Computed values

amorphous SiO2 with 4.1 OH per nm², bis(cyclopentadienyl)ruthenium adsorbed on a full inhibitor layer of butylphosphonic acid (bound by BuPO3H2 + OH* → PC4H10O3* + H2O; 3.4 per nm²), 1.45 nm² cell, gas at 10 Pa | transition-state theory on ωB97M-V//r2SCAN+rVV10 (remark: not checked against measurements; one patch of a glass that a learned potential made; the slab has a lower form; with estimated vibrations) | log10 of the equilibrium fractional coverage by the intact molecule at 250 °C, ignoring reactions: -4.4